Calculated properties

optB86b-vdW predicts that a bilayer of H-MoSeTe (Se-Mo-Te from the bottom) in AbA CaC stacking (site order: bottom to top, uppercase = anion) (remark: not checked against measurements) has a computed band gap E<sub>g</sub> of 0.7 eV.
GGA-PBEsol predicts that (V, N) co-doped rutile TiO<sub>2</sub> with 1 V replacing Ti and 1 N replacing O in 16 formula units (lowest-energy configuration in the search, zero-stress geometry, symmetry Cm) (remark: not checked against measurements) has a computed band gap E<sub>g</sub> of 1.7 eV.
HSE06 on r2SCAN+rVV10 geometries predicts that Gd,F-codoped polar orthorhombic Hf<sub>0.5</sub>Zr<sub>0.5</sub>O<sub>2</sub> (Pca2₁) with Gd on 12.5% of cation sites and F on 6.25% of anion sites (zero stress, single Hf<sub>14</sub>Zr<sub>14</sub>Gd<sub>4</sub>O<sub>60</sub>F<sub>4</sub> SQS, lowest-energy unconstrained switching path found, 32 f.u. reversed) (remark: 4f levels left out) has a computed band gap E<sub>g</sub> (at the transition state) of 5.8 eV.
HSE predicts that monoclinic Hf<sub>0.25</sub>Zr<sub>0.75</sub>O<sub>2</sub>, space group P21/c, doped with magnesium (3.12% of cation sites) and containing 1.56% compensating oxygen vacancies (fully relaxed, single Zr<sub>24</sub>Hf<sub>7</sub>MgO<sub>63</sub> SQS) (remark: not checked against measurements) has a computed band gap E<sub>g</sub> (counting any defect levels) of 5.4 eV.